Calculated properties

Q: What does r²SCAN give for a Ga atom (neighbours O at 1.81, 1.84 and 1.84 Å; H at 1.65 Å; nearest metal In at 2.97 Å; 1.65 Å from the defect) at an O vacancy holding one H (charge +1; as H on metal; the missing O was bonded to 1 Ga and 3 Zn; nearest metals Ga at 1.7 Å, Zn at 2.0 Å, Zn at 2.3 Å, Zn at 2.6 Å and Ga at 3.8 Å) in underdense amorphous InGaZnO4 of density 4.75 g/cm³ (remark: such values missed their lab check; a learned potential made the glass)?
A: The quadrupole coupling C_Q of ⁷¹Ga is 15.5 MHz and the field-gradient asymmetry η is 0.45.

Task: estimate the LAK on r²SCAN geometries result for a Ga atom (bonded to 4 O; 2.90 Å from the defect) at interstitial H (charge +1; as a hydroxyl; nearest metals Ga at 2.4 Å, Ga at 2.4 Å, Ga at 2.9 Å, Ga at 3.1 Å and Ga at 3.7 Å) in amorphous Ga-Zn mixed oxide with a molar Ga-to-Zn ratio of 1:1 (remark: such values missed their lab check; a learned potential made the glass).
Answer: quadrupole coupling C_Q of ⁷¹Ga -17.1 MHz

Q: What does r²SCAN give for a Ga atom (bonded to 4 O; 2.54 Å from the defect) at an O vacancy (charge +2; the missing O was bonded to 2 In and 1 Ga; nearest metals In at 2.2 Å, Ga at 2.5 Å, Zn at 3.2 Å, Zn at 3.3 Å and In at 3.3 Å) in amorphous phase of In-Ga-Zn-O with 5:1:6 cation stoichiometry (remark: such values missed their lab check; a learned potential made the glass; includes a lasting rearrangement of the glass)?
A: The quadrupole coupling C_Q of ⁷¹Ga is 25.1 MHz and the field-gradient asymmetry η is 0.65.

Task: estimate the HSE06 on r²SCAN geometries result for a Ga atom (bonded to 4 O; 2.96 Å from the defect) at interstitial H (charge +1; as a hydroxyl; nearest metals Ga at 2.5 Å, In at 2.7 Å, Zn at 2.7 Å, In at 2.9 Å and Ga at 2.9 Å) in amorphous phase of In-Ga-Zn-O with 1:2:1 cation stoichiometry (remark: such values missed their lab check; a learned potential made the glass; the sign means little, as η is near 1).
Answer: quadrupole coupling C_Q of ⁷¹Ga 17.5 MHz

Task: estimate the r²SCAN with semicore states result for a Ga atom (bonded to 4 O at 1.80 to 1.86 Å) (the lower in coupling of 2 such) in amorphous phase of In-Ga-Zn-O with 2:2:1 cation stoichiometry (quenched structure 2, no defects) (remark: such values missed their lab check; a learned potential made the glass; the sign means little, as η is near 1).
Answer: quadrupole coupling C_Q of ⁷¹Ga -15.6 MHz

Task: estimate the r²SCAN result for a Ga atom (bonded to 5 O; to 4 O without the defect; 3.31 Å from the defect) at an O vacancy (charge +2; the missing O was bonded to 1 In, 1 Ga and 1 Zn; nearest metals Zn at 2.4 Å, In at 2.5 Å, Ga at 2.8 Å, Zn at 3.1 Å and Zn at 3.3 Å) in amorphous phase of In-Ga-Zn-O with 1:3:2 cation stoichiometry (remark: such values missed their lab check; a learned potential made the glass).
Answer: quadrupole coupling C_Q of ⁷¹Ga 18.6 MHz and field-gradient asymmetry η 0.51

Task: estimate the LAK on r²SCAN geometries result for a Ga atom (bonded to 4 O; 2.87 Å from the defect) at an O vacancy holding one H (charge +1; as H on metal; the missing O was bonded to 3 In and 1 Ga; nearest metals In at 2.1 Å, Ga at 2.1 Å, In at 2.4 Å, In at 2.6 Å and In at 3.3 Å) in amorphous In-Ga mixed oxide with a molar In-to-Ga ratio of 2:1 (remark: such values missed their lab check; a learned potential made the glass).
Answer: quadrupole coupling C_Q of ⁷¹Ga 16.6 MHz

Q: What does HSE06 on r²SCAN geometries give for a Ga atom (bonded to 4 O; 3.50 Å from the defect) at interstitial H (charge -1; as a hydroxyl; nearest metals Ga at 2.4 Å, Ga at 2.4 Å, Ga at 2.8 Å, Ga at 3.2 Å and Ga at 3.4 Å) in amorphous Ga2O3 (remark: such values missed their lab check; a learned potential made the glass; metals trap two of the electrons, and in HSE06 such forms are almost never as stable as charge +1; includes a lasting rearrangement of the glass)?
A: The quadrupole coupling C_Q of ⁷¹Ga is 16.1 MHz.

Task: estimate the HSE06 on r²SCAN geometries result for a Ga atom (bonded to 5 O; to 6 O without the defect; 3.71 Å from the defect) at an O vacancy (charge 0; the missing O was bonded to 1 In and 2 Ga; nearest metals Ga at 1.4 Å, Ga at 2.0 Å, In at 2.1 Å, Ga at 3.4 Å and Ga at 3.4 Å) in amorphous In-Ga mixed oxide with a molar In-to-Ga ratio of 1:2 (remark: such values missed their lab check; a learned potential made the glass; the sign means little, as η is near 1).
Answer: quadrupole coupling C_Q of ⁷¹Ga 16.2 MHz

Task: estimate the LAK on r²SCAN geometries result for a Ga atom (bonded to 5 O; 3.48 Å from the defect) at interstitial H (charge +1; as a hydroxyl; nearest metals In at 2.6 Å, Ga at 2.6 Å, In at 2.7 Å, Ga at 2.8 Å and In at 2.8 Å) in amorphous In-Ga-Zn oxide (In:Ga:Zn = 2:1:1) (remark: such values missed their lab check; a learned potential made the glass).
Answer: quadrupole coupling C_Q of ⁷¹Ga -8.0 MHz

Task: estimate the r²SCAN result for a Ga atom (bonded to 4 O; 2.89 Å from the defect) at an O vacancy holding one H (charge +1; as H on metal; the missing O was bonded to 1 In and 2 Ga; nearest metals Ga at 1.8 Å, In at 2.2 Å, Ga at 2.9 Å, Ga at 3.4 Å and Ga at 3.6 Å) in amorphous phase of In-Ga-Zn-O with 2:3:1 cation stoichiometry (remark: such values missed their lab check; a learned potential made the glass; includes a lasting rearrangement of the glass).
Answer: quadrupole coupling C_Q of ⁷¹Ga -14.0 MHz and field-gradient asymmetry η 0.83

Q: What does r²SCAN give for a Ga atom (bonded to 4 O; 3.11 Å from the defect) at an O vacancy holding one H (charge +1; as H on metal; the missing O was bonded to 2 In and 1 Ga; nearest metals Ga at 1.7 Å, In at 2.1 Å, In at 2.8 Å, Ga at 3.1 Å and Ga at 3.2 Å) in amorphous In-Ga mixed oxide with a molar In-to-Ga ratio of 1:1 (remark: such values missed their lab check; a learned potential made the glass)?
A: The quadrupole coupling C_Q of ⁷¹Ga is 12.2 MHz and the field-gradient asymmetry η is 0.78.

Q: What does r²SCAN give for a Ga atom (bonded to 4 O; 3.81 Å from the defect) at an O vacancy (charge +2; the missing O was bonded to 1 Ga and 3 Zn; nearest metals Zn at 2.1 Å, Zn at 2.2 Å, Zn at 2.3 Å, Ga at 2.4 Å and Zn at 3.5 Å) in amorphous Ga-Zn oxide (Ga:Zn = 1:5) (remark: such values missed their lab check; a learned potential made the glass; includes a lasting rearrangement of the glass)?
A: The quadrupole coupling C_Q of ⁷¹Ga is 16.4 MHz and the field-gradient asymmetry η is 0.32.

Task: estimate the LAK on r²SCAN geometries result for a Ga atom (bonded to 6 O; 2.89 Å from the defect) at interstitial H (charge +1; as a hydroxyl; nearest metals Zn at 2.2 Å, Zn at 2.4 Å, Zn at 2.5 Å, Ga at 2.7 Å and Zn at 2.9 Å) in amorphous Ga-Zn mixed oxide with a molar Ga-to-Zn ratio of 2:1 (remark: such values missed their lab check; a learned potential made the glass).
Answer: quadrupole coupling C_Q of ⁷¹Ga -20.0 MHz

Q: What does r²SCAN give for a Ga atom (bonded to 4 O at 1.84 to 1.87 Å) in amorphous phase of In-Ga-Zn-O with 3:1:2 cation stoichiometry (quenched structure 6, no defects) (remark: such values missed their lab check; a learned potential made the glass)?
A: The quadrupole coupling C_Q of ⁷¹Ga is 8.6 MHz and the field-gradient asymmetry η is 0.85.

Q: What does LAK on r²SCAN geometries give for a Ga atom (bonded to 4 O at 1.78 to 1.91 Å) in amorphous phase of In-Ga-Zn-O with 4:2:3 cation stoichiometry (quenched structure 5, no defects) (remark: such values missed their lab check; a learned potential made the glass; the sign means little, as η is near 1)?
A: The quadrupole coupling C_Q of ⁷¹Ga is -23.2 MHz.

Task: estimate the r²SCAN result for a Ga atom (bonded to 5 O; to 6 O without the defect; 2.36 Å from the defect) at interstitial H (charge -1; as a hydroxyl; nearest metals Ga at 2.4 Å, Ga at 2.5 Å, Ga at 2.9 Å, In at 3.1 Å and Ga at 3.3 Å) in amorphous phase of In-Ga-Zn-O with 1:4:1 cation stoichiometry (remark: such values missed their lab check; a learned potential made the glass; metals trap two of the electrons, and in HSE06 such forms are almost never as stable as charge +1).
Answer: quadrupole coupling C_Q of ⁷¹Ga 22.6 MHz and field-gradient asymmetry η 0.26

Task: estimate the LAK on r²SCAN geometries result for a Ga atom (neighbours O at 1.82, 1.84, 2.05 and 2.07 Å; H at 1.68 Å; nearest metal Ga at 2.97 Å; 1.68 Å from the defect) at an O vacancy holding one H (charge -1; as H on metal; the missing O was bonded to 3 Ga; nearest metals Ga at 1.8 Å, Ga at 1.9 Å, Ga at 2.2 Å, Ga at 3.3 Å and Ga at 3.9 Å) in amorphous In-Ga oxide (In:Ga = 1:5) (remark: such values missed their lab check; a learned potential made the glass; metals trap two of the electrons, and in HSE06 such forms are almost never as stable as charge +1).
Answer: quadrupole coupling C_Q of ⁷¹Ga -17.0 MHz and field-gradient asymmetry η 0.63

Q: What does HSE06 on r²SCAN geometries give for a Ga atom (bonded to 4 O; 3.32 Å from the defect) at an O vacancy holding two H (charge +2; as one H on metal and a hydroxyl; the missing O was bonded to 1 In and 2 Ga; nearest metals Ga at 1.7 Å, Ga at 2.2 Å, In at 2.4 Å, In at 3.2 Å and Ga at 3.4 Å) in amorphous In-Ga mixed oxide with a molar In-to-Ga ratio of 3:1 (remark: such values missed their lab check; a learned potential made the glass; includes a lasting rearrangement of the glass)?
A: The quadrupole coupling C_Q of ⁷¹Ga is 16.0 MHz.

Task: estimate the r²SCAN result for a Ga atom (bonded to 4 O; 2.59 Å from the defect) at interstitial H (charge -1; as a hydroxyl; nearest metals Zn at 2.6 Å, Zn at 2.6 Å, Ga at 2.6 Å, Ga at 2.6 Å and In at 2.9 Å) in amorphous In-Ga-Zn oxide (In:Ga:Zn = 1:1:2) (remark: such values missed their lab check; a learned potential made the glass; metals trap two of the electrons, and in HSE06 such forms are almost never as stable as charge +1; includes a lasting rearrangement of the glass).
Answer: quadrupole coupling C_Q of ⁷¹Ga 18.3 MHz and field-gradient asymmetry η 0.65

Task: estimate the r²SCAN result for a Ga atom (bonded to 4 O; 3.66 Å from the defect) at an O vacancy (charge +2; the missing O was bonded to 2 In and 1 Ga; nearest metals In at 2.2 Å, Ga at 2.3 Å, In at 2.6 Å, In at 3.0 Å and Ga at 3.4 Å) in amorphous phase of In-Ga-Zn-O with 3:2:1 cation stoichiometry (remark: such values missed their lab check; a learned potential made the glass).
Answer: quadrupole coupling C_Q of ⁷¹Ga 12.3 MHz and field-gradient asymmetry η 0.83